DFT results

| Crystal | Space group | Theory | Colour CIELAB (L*) | Colour CIELAB (a*) | Colour CIELAB (b*) | Colour CIELAB (C*) |
|---|---|---|---|---|---|---|
| Pt4Sr2As3 | I-4m2, tetragonal | DFT-r2SCAN | 71 | 6 | 4 | 7 |
| Be3Co4B | P4/mmm, tetragonal | DFT-r2SCAN | 77 | -1 | 2 | 2 |
| Ca2Ir3Ga5 | Ibam | DFT-r2SCAN | 75 | -2 | 5 | 6 |
| Ni4SrAs2 | R-3m, rhombohedral | DFT-r2SCAN | 75 | 6 | 5 | 7 |